{"compound": "NaYGeO4", "space_group": "Pnma", "system": "electrons", "method": "r2SCAN + SOC", "Seebeck coefficient (1e+18 cm⁻³ doping, 600 K) [μV/K]": -483, "Seebeck coefficient (1e+19 cm⁻³ doping, 600 K) [μV/K]": -288, "Seebeck coefficient (1e+20 cm⁻³ doping, 600 K) [μV/K]": -118}
{"compound": "Pt3ZnO6", "space_group": "Cmmm", "system": "electrons", "method": "HSE06 + SOC", "Seebeck coefficient (1e+18 cm⁻³ doping, 600 K) [μV/K]": -670, "Seebeck coefficient (1e+19 cm⁻³ doping, 600 K) [μV/K]": -474, "Seebeck coefficient (1e+20 cm⁻³ doping, 600 K) [μV/K]": -295, "Seebeck coefficient (1e+21 cm⁻³ doping, 600 K) [μV/K]": -160}
{"compound": "CoTaGe", "space_group": "Pnma", "system": "holes", "method": "r2SCAN + SOC", "remark": "The undoped crystal's own electrons and holes change the coefficient by 10 μV/K or more up to 10²¹ per cm³ at 300 K, up to 10²¹ at 600 K and up to 10²¹ at 900 K, and the second set's often at heavier doping and lower temperature too. Those values, of which some even have their sign reversed, hang on the overlap, and on giving electrons and holes the same relaxation time. HSE06 gives these bands no gap", "Seebeck coefficient (1e+18 cm⁻³ doping, 600 K) [μV/K]": -9, "Seebeck coefficient (1e+19 cm⁻³ doping, 600 K) [μV/K]": -9, "Seebeck coefficient (1e+20 cm⁻³ doping, 600 K) [μV/K]": -6, "Seebeck coefficient (1e+21 cm⁻³ doping, 600 K) [μV/K]": 17}
{"compound": "W3MoS8", "space_group": "P-6m2", "system": "holes", "method": "r2SCAN + SOC", "remark": "The undoped crystal's own electrons and holes change the coefficient by 10 μV/K or more up to 10¹⁸ per cm³ at 900 K, and the second set's often at heavier doping and lower temperature too. Those values hang on the gap, and on giving electrons and holes the same relaxation time. r2SCAN usually makes a gap too narrow", "Seebeck coefficient (1e+18 cm⁻³ doping, 600 K) [μV/K]": 532, "Seebeck coefficient (1e+19 cm⁻³ doping, 600 K) [μV/K]": 336, "Seebeck coefficient (1e+20 cm⁻³ doping, 600 K) [μV/K]": 156, "Seebeck coefficient (1e+21 cm⁻³ doping, 600 K) [μV/K]": 67}